Computed values

crystal, system, theory, remark, migration barrier of the Hf_Rh–V_Rh complex in the [-101] direction [eV], migration barrier of the Hf_Rh–V_Rh complex in the [1-21] direction [eV]
"Hf hopping along the Rh/TiN coincidence interface (Rh(111) ∥ TiN(111), Ti-terminated)", "16:13 lattice match, 13.9° rotation, strains of -0.4% and -0.4% in TiN", GGA-PBEsol, "the same calculation in r2SCAN missed its lab check; an idealized interface; metastable, as the host can rebuild around the defect", 1.97, 1.97